amorphous Ga-Zn oxide (Ga:Zn = 5:1), O atom (bonded to 2 Ga and 1 Zn; 2.02 Å from the defect) at interstitial H (charge -1; as a hydroxyl; nearest metals Ga at 2.4 Å, Ga at 2.5 Å, Ga at 2.5 Å, Ga at 2.7 Å and Ga at 2.9 Å) / r2SCAN (remark: such values missed their lab check; a learned potential made the glass; metals trap two of the electrons; includes a lasting rearrangement of the glass) / ¹⁷O QCC (C_Q) 5.79 MHz / EFG asymmetry parameter η 0.63
baddeleyite-type hafnium dioxide, vacant oxygen site paired with a lutetium substitutional on hafnium, at the O site with 3 Hf neighbors (average distance 2.08 Å), spin moment 0 μB in the +1 charge state and 1 μB in the 0 charge state, with the 0 charge state in a metastable structure / r2SCAN (remark: the host also self-traps holes; such energies were too low in their lab check) / vertical emission energy for radiative hole capture at charge state 0 1.93 eV / vertical absorption energy for exciting a valence band electron to the defect at charge +1 4.39 eV